Computed values

We ran SevenNet-0 (machine-learned potential) on ScZnInO4 [R3m] and found that its lowest optical phonon at the zone centre (negative if imaginary) is 77.57 cm⁻¹.